a slab model of the orthorhombic Pca21 Hf0.5Zr0.5O2 (001) surface (free-standing, 6 cation layers) (c polar axis, Hf and Zr ordered in alternate planes, 1×2 lateral cell, 2 pairs of OH⁻ (positive face) and H⁺ (negative face), 1 Ca at Hf sites plus 1 O vacancy per 53 Å² cell, dopants in the surface cation layer of the positive face) was studied in one-shot HSE06 on r2SCAN+rVV10 orbitals and geometries (remark: the same calculation in r2SCAN+rVV10 missed its lab check; includes a lasting rearrangement of the host; includes a rearrangement of a face with the dopants in the middle), where its segregation energy of Ca from the film's middle, negative if favorable equals -0.455 eV per Ca.